Calculated properties

According to r²SCAN + spin-orbit coupling, Zn2Fr2S3 (space group C2/m) has a VB spin splitting of 0.00 meV, a spin-splitting parameter α of the valence band of 0.00 eV Å, a magnitude of the conduction-band spin splitting of 0.00 meV and a conduction-band spin-splitting coefficient α of 0.00 eV Å.
At the r²SCAN + spin-orbit coupling level, BaInSb (space group Cm) shows a VB spin splitting of 49 meV, a magnitude of the conduction-band spin splitting of 22 meV and a conduction-band spin-splitting coefficient α of 0.26 eV Å.
At the r²SCAN + spin-orbit coupling level, SnLa2Cl2 (space group P-3m1) shows a VB spin splitting of 0.00 meV, a spin-splitting parameter α of the valence band of 0.00 eV Å, a magnitude of the conduction-band spin splitting of 0.00 meV and a conduction-band spin-splitting coefficient α of 0.00 eV Å.
At the r²SCAN + spin-orbit coupling level, Sr2KCs2Cl7 (space group I4/mmm) shows a VB spin splitting of 0.00 meV, a spin-splitting parameter α of the valence band of 0.00 eV Å, a magnitude of the conduction-band spin splitting of 0.00 meV and a conduction-band spin-splitting coefficient α of 0.00 eV Å.
At the r²SCAN + spin-orbit coupling level, C12H10O4 (space group P-1) shows a VB spin splitting of 0.00 meV, a spin-splitting parameter α of the valence band of 0.00 eV Å, a magnitude of the conduction-band spin splitting of 0.00 meV and a conduction-band spin-splitting coefficient α of 0.00 eV Å.
At the r²SCAN + spin-orbit coupling level, sodium arsenide (space group P63/mmc) shows a VB spin splitting of 0.00 meV, a spin-splitting parameter α of the valence band of 0.00 eV Å, a magnitude of the conduction-band spin splitting of 0.00 meV and a conduction-band spin-splitting coefficient α of 0.00 eV Å.
At the r²SCAN + spin-orbit coupling level, GeB2O5 (space group P1) shows a VB spin splitting of 2 meV and a magnitude of the conduction-band spin splitting of 0.00 meV.
According to r²SCAN + spin-orbit coupling, BiLa2F11 (space group Ibam) has a VB spin splitting of 0.00 meV, a spin-splitting parameter α of the valence band of 0.00 eV Å, a magnitude of the conduction-band spin splitting of 0.00 meV and a conduction-band spin-splitting coefficient α of 0.00 eV Å.
At the r²SCAN + spin-orbit coupling level, beta-lanthanum disulfide shows a VB spin splitting of 0.00 meV, a spin-splitting parameter α of the valence band of 0.00 eV Å, a magnitude of the conduction-band spin splitting of 0.00 meV and a conduction-band spin-splitting coefficient α of 0.00 eV Å.
At the r²SCAN + spin-orbit coupling level, USr3Rb4O8 (space group R-3m) shows a VB spin splitting of 0.00 meV, a spin-splitting parameter α of the valence band of 0.00 eV Å, a magnitude of the conduction-band spin splitting of 0.00 meV and a conduction-band spin-splitting coefficient α of 0.00 eV Å.
At the r²SCAN + spin-orbit coupling level, RbBe4B3O9 (space group Pnma) shows a VB spin splitting of 0.00 meV, a spin-splitting parameter α of the valence band of 0.00 eV Å, a magnitude of the conduction-band spin splitting of 0.00 meV and a conduction-band spin-splitting coefficient α of 0.00 eV Å.
According to r²SCAN + spin-orbit coupling, PbK (space group I41/acd) has a VB spin splitting of 0.00 meV, a spin-splitting parameter α of the valence band of 0.00 eV Å, a magnitude of the conduction-band spin splitting of 0.00 meV and a conduction-band spin-splitting coefficient α of 0.00 eV Å.
According to r²SCAN + spin-orbit coupling, C8H4Br3N (space group P21/c) has a VB spin splitting of 0.00 meV, a spin-splitting parameter α of the valence band of 0.00 eV Å, a magnitude of the conduction-band spin splitting of 0.00 meV and a conduction-band spin-splitting coefficient α of 0.00 eV Å.
According to r²SCAN + spin-orbit coupling, Rb3Sr2PaS6 (space group C2/m) has a VB spin splitting of 0.00 meV, a spin-splitting parameter α of the valence band of 0.00 eV Å, a magnitude of the conduction-band spin splitting of 0.00 meV and a conduction-band spin-splitting coefficient α of 0.00 eV Å.
According to r²SCAN + spin-orbit coupling, ScLaBaO4 (space group I4mm) has a VB spin splitting of 9 meV and a magnitude of the conduction-band spin splitting of 0.00 meV.
At the r²SCAN + spin-orbit coupling level, NbYON2 (space group Pmc21) shows a VB spin splitting of 2 meV, a magnitude of the conduction-band spin splitting of 0.00 meV and a conduction-band spin-splitting coefficient α of 0.12 eV Å.
According to r²SCAN + spin-orbit coupling, Cs2ZrSe3 (space group Cmcm) has a VB spin splitting of 0.00 meV, a spin-splitting parameter α of the valence band of 0.00 eV Å, a magnitude of the conduction-band spin splitting of 0.00 meV and a conduction-band spin-splitting coefficient α of 0.00 eV Å.
According to r²SCAN + spin-orbit coupling, C7H8O3 (space group P-1) has a VB spin splitting of 0.00 meV, a spin-splitting parameter α of the valence band of 0.00 eV Å, a magnitude of the conduction-band spin splitting of 0.00 meV and a conduction-band spin-splitting coefficient α of 0.00 eV Å.
At the r²SCAN + spin-orbit coupling level, HgKCl3 (space group C2/m) shows a VB spin splitting of 0.00 meV, a spin-splitting parameter α of the valence band of 0.00 eV Å, a magnitude of the conduction-band spin splitting of 0.00 meV and a conduction-band spin-splitting coefficient α of 0.00 eV Å.
According to r²SCAN + spin-orbit coupling, CsSnSbF6 (space group P3) has a VB spin splitting of 0.00 meV and a magnitude of the conduction-band spin splitting of 56 meV.
According to r²SCAN + spin-orbit coupling, ε-indium monoselenide (space group P-6m2) has a VB spin splitting of 0.00 meV and a magnitude of the conduction-band spin splitting of 0.00 meV.
According to r²SCAN + spin-orbit coupling, C6H6N10O10 (space group P21/c) has a VB spin splitting of 0.00 meV, a spin-splitting parameter α of the valence band of 0.00 eV Å, a magnitude of the conduction-band spin splitting of 0.00 meV and a conduction-band spin-splitting coefficient α of 0.00 eV Å.
At the r²SCAN + spin-orbit coupling level, Sc2IBr2 (space group C2/m) shows a VB spin splitting of 0.00 meV, a spin-splitting parameter α of the valence band of 0.00 eV Å, a magnitude of the conduction-band spin splitting of 0.00 meV and a conduction-band spin-splitting coefficient α of 0.00 eV Å.
According to r²SCAN + spin-orbit coupling, Cs3Rb2KI6 (space group C2/m) has a VB spin splitting of 0.00 meV, a spin-splitting parameter α of the valence band of 0.00 eV Å, a magnitude of the conduction-band spin splitting of 0.00 meV and a conduction-band spin-splitting coefficient α of 0.00 eV Å.